First-principles data

Ag$_7$Cu (R$\bar{3}$m, #166), -1% biaxial strain in the (0001) plane by MEAM (force field) → energy relative to the unstrained structure 2.058 meV atom⁻¹, mean in-plane stress (negative in compression) -2.074 GPa
V$_2$MoGe$_2$ (P4/mbm, #127) by r2SCAN+D3(BJ)-ATM → DOS near E$_F$ (about ±0.2 eV) 0.799 states/eV per atom
VMo$_5$Sn$_2$ (P$\bar{4}$m2, #115) by MACE-MPA-0 (machine-learned potential) → polycrystalline shear modulus in the Voigt-Reuss-Hill approximation 105.5 GPa, Hill-averaged Young's modulus 274.9 GPa, elastic stiffness c11 428.7 GPa, elastic stiffness c12 137.1 GPa, elastic stiffness c13 136.1 GPa, elastic stiffness c33 418.6 GPa
ZrVSb (I4/mmm, #139) by HISS+SOC → calculated electronic band gap 0.00 eV
Mg$_4$CdZnS$_6$ (P2/m, #10), at 8 GPa by DD-RSH-CAM → calculated lowest direct bandgap 3.422 eV
MnTe (P6$_3$/mmc, #194), +2% biaxial strain in the (0001) plane by DFT (PBEsol) → DOS near E$_F$ (about ±0.2 eV) 0.404 states/eV per atom, average v$_F$ 2.912 10⁵ m/s, largest single-site spin moment (m$_{max}$) 3.804 μB, energy relative to the unstrained structure 3.592 meV atom⁻¹, mean in-plane stress (negative in compression) 1.433 GPa; vs lab value: unstrained MnTe (NiAs type, P63/mmc): ordered moment 5 μB (for Mn)
Sr2FePbO6 (I4/m) by hybrid DFT (HSE06) (remark: not the ground state; doubtful: it includes the strain energy of another functional's geometry) → formation enthalpy -1.79 eV atom⁻¹
Sb$_2$RuTiO$_6$ (C2/m, #12) by MACE-MPA-0 (machine-learned potential) → lowest q = 0 optical phonon frequency ν$_{opt}$ (minus sign if imaginary) -259.4 cm⁻¹
MgV$_5$O$_{12}$ (C2, #5), -1% uniaxial strain along [100] by hybrid DFT (HSE06) → V/N 13.5 Å³/atom
Ta2WMoCo8 (P3m1) by DFT (r2SCAN) → a-axis lattice constant 4.737 angstrom, c-axis lattice parameter 7.756 angstrom, D$_{calc}$ 12.26 g/cm^3, nearest-neighbor distance averaged over all atoms 2.464 angstrom
CuAsN2 (Fdd2), I-4 order by hybrid DFT (HSE06) → median photon energy of the optical transitions 6.152 eV
MgMnCu$_4$Zn$_2$ (P4/mmm, #123), +3% biaxial strain in the (100) plane by optPBE-vdW → DOS near E$_F$ (about ±0.4 eV) 0.374 states/eV per atom, largest single-site spin moment (m$_{max}$) 3.527 μB
Co$_2$TiSi$_2$ (I4/mmm, #139) by hybrid DFT (HSE06) → DOS near E$_F$ (about ±0.2 eV) 0.347 states/eV per atom, polycrystalline shear modulus in the Voigt-Reuss-Hill approximation 109.4 GPa, Hill-averaged Young's modulus 278.6 GPa, elastic stiffness c11 330.2 GPa, elastic stiffness c12 142.2 GPa, elastic stiffness c13 131.2 GPa
Ga2AlB2N5 (Imm2), +5.4% shear strain between [010] and [001] by DFT-LDA (remark: doubtful) → electron effective mass m* 0.43 m_e
CrAu$_2$ (Pnma, #62) by hybrid DFT (HSE06) (remark: not the ground state) → DOS near E$_F$ (about ±0.4 eV) 0.305 states/eV per atom, spin polarization ratio near the Fermi energy 15.45 %, largest single-site spin moment (m$_{max}$) 4.146 μB
LaPdCuLi (R3m) by PET-OMat-S (machine-learned potential) → formation enthalpy -0.42 eV atom⁻¹